Computed values

We ran PBE+D3(BJ) on a sheet of Bi2Te2Se (space group R-3m) (3 layers) and found that its avg. NN distance r_NN is 3.051 Å, its out-of-plane distance between the outermost atoms is 27.06 Å and its mean interlayer distance is 9.915 Å.

When the (11-20) Ba2N surface (space group R-3m) (7.9 Å slab) is calculated with DFT-PBEsol, the avg. NN distance r_NN is 2.494 Å, the slab thickness between the outermost nuclei is 6.357 Å and the minimum atomic pair distance r_min is 2.480 Å.

We ran DFT-PBEsol on a (110) film of MnFePdSi (about 8 Å thick, with Co for the outermost Fe) and found that its avg. NN distance r_NN is 2.428 Å, its out-of-plane distance between the outermost atoms is 6.530 Å and its shortest interatomic distance between a substituted site and the remainder of the film is 2.306 Å.

We ran DFT-PBE on the (11-20) surface of SrPtAs (space group P63/mmc) (8.6 Å film) and found that its avg. NN distance r_NN is 2.667 Å, its slab thickness between the outermost nuclei is 6.835 Å and its minimum atomic pair distance r_min is 2.408 Å.

We ran DFT-PBEsol on the (001) surface of rock-salt TiN (space group Fm-3m) (4.2 Å film) and found that its avg. NN distance r_NN is 2.044 Å, its slab thickness between the outermost nuclei is 2.185 Å and its minimum atomic pair distance r_min is 2.044 Å.

We ran DFT-PBEsol on the (001) surface of CaMgO4 (space group P21/c) (10.3 Å film) and found that its avg. NN distance r_NN is 1.725 Å, its slab thickness between the outermost nuclei is 8.769 Å and its minimum atomic pair distance r_min is 1.490 Å.

We ran PBE+D3(BJ) on a free-standing 2D crystal of LaScTe3 (space group P3m1) (2-layer-thick film) and found that its avg. NN distance r_NN is 2.879 Å, its out-of-plane distance between the outermost atoms is 18.02 Å and its mean interlayer distance is 10.60 Å.

When the (100) RuCoNiSi6 surface (space group Imm2) (5.7 Å slab) is calculated with DFT-PBE, the avg. NN distance r_NN is 2.332 Å, the slab thickness between the outermost nuclei is 3.992 Å and the minimum atomic pair distance r_min is 2.311 Å.